## zircon-type bismuth orthovanadate
r²SCAN results
m_h (∥ ab): 1.9 m_0
effective hole mass along the crystallographic c axis: 0.42 m_0

## In2Ni9Cr (P4/mmm, tetragonal)
r²SCAN results
saturation magnetic polarisation J_s: 0.025 T
spin polarisation at the Fermi level: 80 %

## C16H13BrO2S (P-1, triclinic)
r2SCAN+rVV10 results
electron effective mass for density of states calculations: 4.8 m_0
conduction band effective density of states N_c at 300 K: 2.6e+20 cm^-3
energy separation between the two lowest conduction bands: 0.02 eV
effective hole mass: 3.3 m_0
hole DOS mass m_dh: 4.3 m_0
N_v at 300 K: 2.3e+20 cm^-3

## NpRb2F7 (C2/c, monoclinic)
r2SCAN+U results
saturation magnetic polarisation J_s: 0.14 T

## Np2O3Cl4 (P-1)
r2SCAN+rVV10 shifted to the HSE06 gap results
calculated energy difference ΔE (absorption onset minus band gap): 0.12 eV
energy at which direct absorption first reaches 10 per micrometre: 3.18 eV
direct absorption coefficient at 589 nm: 0.00 per μm
theoretical maximum power conversion efficiency of a 0.5 μm thick solar cell from direct absorption: 11.0 %

## Bi4Pd8Se (Pmm2, orthorhombic)
r²SCAN results
CIE L*: 82
CIE a*: 0.00
yellowness (b*): 4
CIELAB chroma: 4

## BaAu3Ga2 (Cmcm)
r²SCAN results
shear modulus: 21.1 GPa
Young's modulus: 57.6 GPa
Poisson coefficient: 0.37
mass density: 10.9 g/cm3
bulk modulus: 72.4 GPa
universal anisotropy: 0.57

## Sc2PtMgO6 (R-3, rhombohedral)
r²SCAN results
mean atomic volume: 11.4 Å^3/atom

## TbMn4Al8 (I4/mmm)
r²SCAN results
⟨q_Bader⟩(Tb): 1.42 e
⟨q_Bader⟩(Mn): -1.17 e
⟨q_Bader⟩(Al): 0.41 e

## NpTlNaTe3 (P2_1/m, monoclinic)
r2SCAN+rVV10 results
electric field gradient (EFG) V_zz at sodium nuclei: 0.131 ×10²¹ V/m²
EFG asymmetry parameter η at the Na site: 0.28
modulus of the sodium nuclear quadrupole coupling e²Qq/h: 0.330 MHz
position of the highest-frequency peak in the sodium NQR spectrum: 0.167 MHz
electric field gradient (EFG) V_zz at thallium nuclei: -3.74 ×10²¹ V/m²
EFG asymmetry parameter η at the Tl site: 0.85

## CsPo2O6 (Fd-3m, cubic)
r²SCAN results
electronic density of states N(E_F) with SO coupling: 0.05 per eV per atom

## Th3BSe2 (C2/m, monoclinic)
r2SCAN+rVV10 results
reflectance at a wavelength of 450 nm: 29 %
reflectance at a wavelength of 550 nm: 34 %
reflectance at a wavelength of 633 nm: 34 %
reflectance at a wavelength of 650 nm: 34 %

## La4GaCBi (Cmcm, orthorhombic)
r²SCAN results
bare plasma frequency ω_pl: 1.07 eV
RMS Fermi velocity: 2.20 ×10⁵ m/s
λ × ρ_0: 102 ×10⁻¹⁶ Ω m²
plasma frequency along the direction where it is lowest: 0.99 eV
Drude plasma energy (maximum over directions): 1.20 eV
electrical resistivity times electron mean free path (ρ·λ) for transport along the best axis: 81.9 ×10⁻¹⁶ Ω m²

## IrIn6O12 (R-3, rhombohedral)
r²SCAN results
O 2p PDOS per atom integrated over occupied states: 4.9
occupied O 2p band center relative to the valence band maximum: -2.68 eV

## GaRe4Ti5 (P4/mmm, tetragonal)
r²SCAN results
Ga 4p PDOS per atom integrated over occupied states: 2.5
E_F-referenced center of mass of the occupied Ga 4p partial DOS: -2.84 eV

## Mn3Ni12Ag (P4/mmm)
r²SCAN results
average volume of manganese atoms by Bader partitioning: 10.1 Å³
average volume of nickel atoms by Bader partitioning: 11.5 Å³
average volume of silver atoms by Bader partitioning: 14.3 Å³

## CuPd4Sr2As3 (P-4m2, tetragonal)
r²SCAN results
CIE L*: 75
CIE a*: 1
yellowness (b*): 5
CIELAB chroma: 5

## ScTiAl (P63/mmc)
r²SCAN results
⟨q_Bader⟩(Sc): 1.25 e
⟨q_Bader⟩(Ti): 0.44 e
⟨q_Bader⟩(Al): -1.70 e

## Pd2RhMg4 (Cmmm, orthorhombic)
r²SCAN results
absorptive part of the interband relative permittivity at 3 eV: 7.6
absorptive part of the interband relative permittivity at 5 eV: 3.4

## Sc6Ni2Sn (Immm)
r²SCAN results
Sc 3d PDOS per atom integrated over occupied states: 1.9
E_F-referenced center of mass of the occupied Sc 3d partial DOS: -1.52 eV
Ni 3d PDOS per atom integrated over occupied states: 8.8
E_F-referenced center of mass of the occupied Ni 3d partial DOS: -2.37 eV
Sn 5s PDOS per atom integrated over occupied states: 1.4
E_F-referenced center of mass of the occupied Sn 5s partial DOS: -8.03 eV

## AgTi4C3 (P6_3/mmc, hexagonal)
r²SCAN results
B_0: 168 GPa

## YbSi2O2N2 (P1, triclinic)
r²SCAN results
⟨q_Bader⟩(Yb): 1.65 e
⟨q_Bader⟩(Si): 3.23 e
⟨q_Bader⟩(O): -1.63 e
⟨q_Bader⟩(N): -2.43 e

## PdRhRuTa (Pmmm, orthorhombic)
r²SCAN results
shear modulus: 146 GPa
Young's modulus: 372 GPa
Poisson coefficient: 0.27
mass density: 13.9 g/cm3
bulk modulus: 273 GPa
universal anisotropy: 0.56

## Hf4MoC3N2 (R-3m)
r²SCAN results
electronic density of states N(E_F) with SO coupling: 0.22 per eV per atom

## Sn2AlZnAs4 (I-42m, tetragonal)
r2SCAN+rVV10 results
reflectance at a wavelength of 450 nm: 37 %
reflectance at a wavelength of 550 nm: 34 %
reflectance at a wavelength of 633 nm: 27 %
reflectance at a wavelength of 650 nm: 25 %

## MgBiCsTe3 (P2_1/m, monoclinic)
r2SCAN+rVV10 results
modulus of the bismuth nuclear quadrupole coupling e²Qq/h: 93.7 MHz
position of the highest-frequency peak in the bismuth NQR spectrum: 15.6 MHz
electric field gradient (EFG) V_zz at magnesium nuclei: -0.48 ×10²¹ V/m²
EFG asymmetry parameter η at the Mg site: 0.94
modulus of the magnesium nuclear quadrupole coupling e²Qq/h: 2.31 MHz
position of the highest-frequency peak in the magnesium NQR spectrum: 0.617 MHz

## Rb2AgSn3S8 (R3m)
r2SCAN+rVV10 results
heat of formation: -0.68 eV per atom

## Mn4La3BaO10 (Cc, monoclinic)
r2SCAN+U shifted to the HSE06 gap results
refractive index n along [010] at λ = 589 nm: 1.63
refractive index n in the crystallographic c direction at λ = 589 nm: 1.48
refractive index along a* (λ = 589 nm): 2.15

## Ba4Pd3Cu (Pmm2)
r²SCAN results
⟨q_Bader⟩(Ba): 1.12 e
⟨q_Bader⟩(Pd): -1.23 e
⟨q_Bader⟩(Cu): -0.80 e

## C17H11NO (P-1, triclinic)
r2SCAN+rVV10 results
B_0: 13 GPa

## La3Ir2Ge7 (Cmmm)
r²SCAN results
absorption cross section per particle volume (C_abs/V) for a small sphere immersed in water, 400 to 700 nm: 14 μm²/μm³
absorption cross section per particle volume (C_abs/V) for a small sphere immersed in water, 700 to 1350 nm: 5.7 μm²/μm³

## Ga4PdRh2Ca (R-3m, rhombohedral)
r²SCAN results
g(E_F): 0.44 per eV per atom